Calculated properties

single C atom inserted into amorphous Ru37Ta37N26, in one cell, at the highest saddle of the easiest endless path, with nearby atoms Ru 1.85, Ru 1.87, Ta 2.30, Ta 2.50, Ta 2.51 Å away, without zero-point energy; r²SCAN (remark: not checked against measurements; a cell of the glass isn't fully settled; the settled glass's own saddles weren't calculated, which makes the barrier unsure; for H in metallic glasses such barriers are mostly above the measured ones; a learned potential made the glass); activation energy for permeation per atom, referenced to carbon in diamond 1.65 eV; diffusion energy barrier 2.17 eV
an O vacancy with added N near the interface of amorphous Al2O3 on amorphous InGaZnO4, 0.2 Å into the amorphous InGaZnO4 from interface 1; r²SCAN (remark: one site in one model; a metastable level in HSE06; the glass itself may hold the carrier; the defect moves or rebonds away from this site; includes a wider rearrangement of the stack; its depth differs with its charge; the same calculation in HSE06 missed its lab check); trap energy ET − EV for the +4/+3 transition, with respect to the a-InGaZnO4 valence band 1.10 eV
gas-phase reaction SiH2I2 + CH3C(O)OH → SiHI2OC(CH3)(O) + H2; CCSD(T)//ωB97X-D3(BJ) (remark: the same calculation in ωB97M-V missed its lab check on activation energies; its basis overbinds saddles with such heavy atoms, so the barrier is probably too low); Δ‡H at 298 K (singlet PES, referenced to separated reactants) 78.6 kJ mol⁻¹
the aqueous cleavage of the Si-N bond of Si(NH2)(OH)2-NH2 (a cluster model of silicon nitride) by H3PO4 with H3O⁺, 3 further explicit waters, etchant at 1 mol/L, its parts already together, associative path; B3LYP-D4/C-PCM (remark: this method missed its lab check; ωB97M-V's Si-N barriers are far below those from measured etch rates); Gibbs energy change at 25 °C on going from the structure at the foot of the ωB97M-V barrier to the one at its top 27.2 kJ mol⁻¹
α-cristobalite SiO2(101) surface with 4.9 single silanol groups per nm², gain peak (mostly the bend of OH bonded to Al and Si) in the infrared difference spectrum (after less before, reacting groups only, field normal to the surface, 20 cm-1 line width) of the step Al-O-H* + HfCl4 → Al-O-HfCl3* + HCl (earlier: AlMe3 monomer binds at O-H and loses Me as CH4, then H2O replaces the grafted group's Me with OH, releasing CH4 (twice)), 1.6 nm² surface cell; r2SCAN+rVV10 (remark: not checked against measurements; the product may have lower forms); infrared intensity per cell of a single line as high as the gain peak 100 km/mol
Ta5N6 (space group P63/mcm), interstitial Na; r²SCAN; net Bader charge of sodium 0.82 e; atomic magnetic moment of sodium 0 μ_B; Ω_rel 5.8 Å³; d_min(Na-N) 2.21 Å
N2H4 adsorbed on Ru(10-15) precovered with 1.8 PhEt per nm², 1.69 nm² cell, PhEt: ethylbenzene; r2SCAN+rVV10//rev-vdW-DF2 (remark: the same calculation in rev-vdW-DF2 missed its lab check on clean surfaces); adsorption energy ΔE_ads (exothermic negative) -1.54 eV
zircon-type ZrSiO4, N_O–P_Si pair, charge -2, Cs symmetry, local vibrational mode: the 3rd highest of 3, in a phonon gap; r²SCAN (remark: its lab check passed, but had no case like this); harmonic wavenumber shift Δν for ¹⁵N-for-¹⁴N substitution at the defect's nitrogen atom -7.3 1/cm; Δω_harm (¹⁶O → ¹⁸O at an O site 2.56 Å from the defect N) -17.5 1/cm